Simulation summary

* CsAuBr2Cl (space group Cm), P = 1.5 GPa: DFT (PBEsol) volume per atom 29.7 Å3/atom
* InGa3Te2Se2 (space group P3m1), (0001) in-plane biaxial strain of +2%: PET-OMat-S+D3(BJ) (machine-learned potential) volume per atom 29.1 Å3/atom
* ZrSn2 (space group Fddd): DFT (PBE) volume per atom 23.1 Å3/atom
* MgZn2O3 (space group Cm): PET-OMat-S (machine-learned potential) volume per atom 12.3 Å3/atom